DFT results

## GaIr2Pb (P-6m2, No. 187), (11-20) surface plane, film 7.9 angstroms in thickness
PET-OMat-S (machine-learned potential) results
specific surface energy: 1.0 J m-2

## Ge5PbSi4 (I-4m2, No. 119)
DFT (PBE) results
a-axis lattice constant: 4.054 Å
cell parameter along the c axis: 29.05 Å
D_calc: 4.749 g cm⁻³
mean nearest-neighbour distance: 2.469 Å
minimum interatomic distance: 2.438 Å

## CoNi (Pmmn, No. 59), (0 0 1) surface plane, film 17.1 angstroms in thickness
DFT (PBEsol) results
electronic DOS in a window of about ±0.2 eV centered on the Fermi energy: 1.164 states/eV per atom
spin polarisation in the vicinity of the Fermi level: -73.75 %
largest atomic spin magnetic moment: 1.944 Bohr magnetons

## GeSi3 (P3m1, No. 156), P-for-Si substitution (site 6 of 9), 11.1% P doping
hybrid DFT (HSE06) results
calculated electronic gap between occupied and empty levels: 0.000 eV

## InN6Si2YZn2 (P1, No. 1)
DFT (r2SCAN) results
average electron effective mass: 0.28 m_0

## HfNTi (Cmmm, No. 65), (0 1 0) surface plane, film 3.7 angstroms in thickness
DFT (PBEsol) results
workfunction: 3.8 eV

## rock-salt PbSe (Fm-3m), (110) surface, 8.7 Å film
DFT (PBE) results
specific surface energy: 0.3 J m-2

## Nb4W2Ta3Mo (Amm2)
PET-OMat-S (machine-learned potential) results
volume: 18 Å³/atom

## Cl3Cs2I3Pt (R3m, No. 160), (11-20) surface plane, film 4.0 angstroms in thickness
DFT (PBEsol) results
electron affinity: 4.1 eV

## CdZnSSe (P3m1), Bi substituting for Se (next to 3 Cd and 1 Zn), 1 in 8
DFT (PBEsol) results
remark: doubtful: the moment doesn't fit the electron count, so bands are partly filled on this k-mesh
M_tot per cell: 0.663 Bohr magnetons
largest atomic spin magnetic moment: 0.309 Bohr magnetons

## As2CrV (Pmc21, No. 26), (0 1 0) surface plane, film 6.2 angstroms in thickness
DFT-LDA results
specific surface energy: 2.7 J m-2

## Si4TaTi (Pmma, No. 51), (1 0 0) surface plane, film 7.1 angstroms in thickness
DFT-LDA results
electronic DOS in a window of about ±0.2 eV centered on the Fermi energy: 0.427 states/eV per atom

## AsMnNa (P4/nmm, No. 129), neutral As vacancy, relative to the pure elements, supercell of 24 atoms
DFT-LDA results
remark: doubtful: it includes the strain energy of another functional's geometry
E_f: 3.7 eV

## Ba2O9SrZr3 (P-3m1, No. 164)
MACE-MPA-0 (machine-learned potential) results
compression modulus: 152 GPa

## AsBr3Cl2Mg4 (P-62m, No. 189)
DFT-LDA results
polycrystalline shear wave velocity: 1.809 km/s
θ_D^el: 207.1 K

## Ir2NiSi6 (Immm, No. 71)
DFT (PBE) results
volume: 15 Å³/atom